B2 cobalt aluminide, +2.25% uniaxial deformation along [110] | DFT (PBEsol) | lowest optical phonon at the zone centre (negative if imaginary): 314.5 cm⁻¹ | electron-phonon coupling constant λ: 0.068 | electrons' mean free path at 300 K: 59.71 nm
BeZnS<sub>2</sub> in P-4m2, -0.5% uniaxial deformation along [100] | PW91 | hole mass (harmonic mean over directions): 0.446 m_e
Zn<sub>2</sub>STe in P3m1, biaxial ε<sub>∥</sub> = +2%, (0001) plane | DFT (PBEsol) | volume: 24.1 Å³/atom
CaZnO<sub>2</sub> in I4<sub>1</sub>/amd | SevenNet-0 (machine-learned potential) | formation energy: -2.15 eV/atom
MgZnO<sub>2</sub> in R-3m, biaxial ε<sub>∥</sub> = +1.5%, (0001) plane | r2SCAN+D3(BJ) | calculated band gap: 3.33 eV; vs observed: Mg0.5Zn0.5O (alloy): band gap = 4.5 eV (film, metastable solid solution)
perovskite MgCNi<sub>3</sub> | DFT (PBE) | volume: 11.2 Å³/atom
Ru<sub>2</sub>Pt in P-3m1 | DFT (PBEsol) | density: 15.78 g/cm³ | mean distance to the nearest neighbour: 2.609 Å | lattice constant a: 2.696 Å | lattice constant c: 6.643 Å | mean distance from the Pt site to its 12 nearest neighbours: 2.737 Å
AlB2-type niobium diboride, +0.5% uniaxial deformation along [0001] | r2SCAN meta-GGA (remark: without LO-TO splitting) | highest zone-center phonon frequency: 800 cm-1
Y<sub>4</sub>Sb<sub>3</sub>P in Pm-3m | r2SCAN+rVV10 (remark: doubtful: it includes the strain energy of another functional's geometry) | energy of mixing from YSb and YP in the Fm-3m structure: 81.71 meV/atom
AlBNP in P3m1, pressure: 8 GPa | DFT (PBEsol) (remark: without LO-TO splitting) | highest zone-center phonon frequency: 897 cm-1
L10 NiCu in P4/mmm | DFT (PBEsol) | mean Fermi velocity: 2.919 10⁵ m/s | Drude plasma energy (mean over directions): 5.862 eV | Drude plasma energy (in the basal plane): 6.106 eV | Drude plasma energy (along c): 5.341 eV | resistivity times mean free path, ρλ (mean over directions): 6.521 10⁻¹⁶ Ω m² | resistivity times mean free path, ρλ (in the basal plane): 5.816 10⁻¹⁶ Ω m²
TiTaW<sub>2</sub> in P4mm | EAM (force field) | bulk modulus: 213 GPa